DFT results

Calculations on HfNbS2Te2 (space group P3m1) with PBEsol+DMFT yield a maximum long-time d-shell magnetic moment in the paramagnetic phase of 0.302 μB, a largest instantaneous d-electron local moment of 1.755 μB and a quasiparticle mass enhancement factor m*/mb of 1.173.
With PBEsol+DMFT, we obtain for TaCoSi (space group No. 216) a maximum long-time d-shell magnetic moment in the paramagnetic phase of 0.015 μB and a largest instantaneous d-electron local moment of 1.366 μB.
With PBEsol+DMFT, we obtain for In₂PbFeCl₆ (space group No. 148) (uniaxial strain ∥ [112̄0]: -0.8%) a maximum long-time d-shell magnetic moment in the paramagnetic phase of 3.834 μB and a largest instantaneous d-electron local moment of 3.857 μB.
With PBEsol+DMFT, we obtain for W₂CoPtNi₂ (space group No. 99) a maximum long-time d-shell magnetic moment in the paramagnetic phase of 0.542 μB, a largest instantaneous d-electron local moment of 1.530 μB and a quasiparticle mass enhancement factor m*/mb of 1.500.
With PBEsol+DMFT, we obtain for Mn₂Ir₂Co₂GaSi (space group No. 115) a maximum long-time d-shell magnetic moment in the paramagnetic phase of 3.585 μB and a largest instantaneous d-electron local moment of 3.741 μB.
With PBEsol+DMFT, we obtain for Ta₅TiSi₈ (space group No. 38) a maximum long-time d-shell magnetic moment in the paramagnetic phase of 0.128 μB, a largest instantaneous d-electron local moment of 1.618 μB and a quasiparticle mass enhancement factor m*/mb of 1.033.
With PBEsol+DMFT, we obtain for Cr₄Cu₂CN (space group No. 25) a maximum long-time d-shell magnetic moment in the paramagnetic phase of 0.856 μB, a largest instantaneous d-electron local moment of 2.251 μB and a quasiparticle mass enhancement factor m*/mb of 1.594.
Calculations on IrNi₅ (space group No. 189) (-1.5% equibiaxial strain in (0001)) with PBEsol+DMFT yield a maximum long-time d-shell magnetic moment in the paramagnetic phase of 0.271 μB, a largest instantaneous d-electron local moment of 1.060 μB and a quasiparticle mass enhancement factor m*/mb of 1.717.
With PBEsol+DMFT, we obtain for SrRh₂O₆ (space group No. 162) a maximum long-time d-shell magnetic moment in the paramagnetic phase of 0.291 μB, a largest instantaneous d-electron local moment of 1.503 μB and a quasiparticle mass enhancement factor m*/mb of 1.217.
Calculations on defect chalcopyrite manganese gallium selenide (+1% [001] uniaxial strain, lateral dimensions fixed) with PBEsol+DMFT yield a maximum long-time d-shell magnetic moment in the paramagnetic phase of 4.812 μB and a largest instantaneous d-electron local moment of 4.832 μB.
With PBEsol+DMFT, we obtain for Ni3Te4 (space group R-3m) a maximum long-time d-shell magnetic moment in the paramagnetic phase of 0.129 μB, a largest instantaneous d-electron local moment of 1.000 μB and a quasiparticle mass enhancement factor m*/mb of 1.277.
With PBEsol+DMFT, we obtain for Ti₆Si₂BC (space group No. 12) (+2% equibiaxial strain in (001)) a maximum long-time d-shell magnetic moment in the paramagnetic phase of 0.104 μB, a largest instantaneous d-electron local moment of 1.602 μB and a quasiparticle mass enhancement factor m*/mb of 1.150.
Calculations on Fe₁₄AlGe (space group No. 65) with PBEsol+DMFT yield a maximum long-time d-shell magnetic moment in the paramagnetic phase of 2.073 μB and a largest instantaneous d-electron local moment of 2.458 μB.
Calculations on NaLiBa₂Nb₄O₁₂ (space group No. 139) with PBEsol+DMFT yield a maximum long-time d-shell magnetic moment in the paramagnetic phase of 0.137 μB, a largest instantaneous d-electron local moment of 1.422 μB and a quasiparticle mass enhancement factor m*/mb of 1.145.
With PBEsol+DMFT, we obtain for Pb2CuFeO3S (space group P4/nmm) a maximum long-time d-shell magnetic moment in the paramagnetic phase of 4.648 μB and a largest instantaneous d-electron local moment of 4.681 μB.
With PBEsol+DMFT, we obtain for Co₂Ga₂Se₅ (space group No. 164) a maximum long-time d-shell magnetic moment in the paramagnetic phase of 0.931 μB, a largest instantaneous d-electron local moment of 1.587 μB and a quasiparticle mass enhancement factor m*/mb of 3.398.
With PBEsol+DMFT, we obtain for Ta3FeNi (space group Cmme) a maximum long-time d-shell magnetic moment in the paramagnetic phase of 1.242 μB, a largest instantaneous d-electron local moment of 2.077 μB and a quasiparticle mass enhancement factor m*/mb of 2.357.
With PBEsol+DMFT, we obtain for FeS (ferrous sulfide) (space group No. 194) (at the lattice parameters of VS) a maximum long-time d-shell magnetic moment in the paramagnetic phase of 1.984 μB, a largest instantaneous d-electron local moment of 2.451 μB and a quasiparticle mass enhancement factor m*/mb of 3.956.
With PBEsol+DMFT, we obtain for B2 TiAu a maximum long-time d-shell magnetic moment in the paramagnetic phase of 0.619 μB, a largest instantaneous d-electron local moment of 1.750 μB and a quasiparticle mass enhancement factor m*/mb of 1.534.
With PBEsol+DMFT, we obtain for Sr2Cu2O5 (space group Pbam) (-3% uniaxial strain along [001], other dimensions held) a maximum long-time d-shell magnetic moment in the paramagnetic phase of 0.010 μB, a largest instantaneous d-electron local moment of 0.864 μB and a quasiparticle mass enhancement factor m*/mb of 1.151.
With PBEsol+DMFT, we obtain for NbMoPt₆ (space group No. 123) (-0.5% equibiaxial strain in (001)) a maximum long-time d-shell magnetic moment in the paramagnetic phase of 1.221 μB, a largest instantaneous d-electron local moment of 2.144 μB and a quasiparticle mass enhancement factor m*/mb of 1.512.
With PBEsol+DMFT, we obtain for H2V2O5 (space group C2/m) (-1.2% biaxial strain in the (001) plane) a maximum long-time d-shell magnetic moment in the paramagnetic phase of 0.664 μB, a largest instantaneous d-electron local moment of 1.587 μB and a quasiparticle mass enhancement factor m*/mb of 1.993.
Calculations on MnPd (space group P4/mmm) (+3% biaxial strain in the (001) plane) with PBEsol+DMFT (remark: not the ground state) yield a maximum long-time d-shell magnetic moment in the paramagnetic phase of 3.936 μB and a largest instantaneous d-electron local moment of 4.019 μB.
With PBEsol+DMFT, we obtain for Co₄NiPt₄Cu (space group No. 8) a maximum long-time d-shell magnetic moment in the paramagnetic phase of 1.351 μB, a largest instantaneous d-electron local moment of 1.804 μB and a quasiparticle mass enhancement factor m*/mb of 2.749.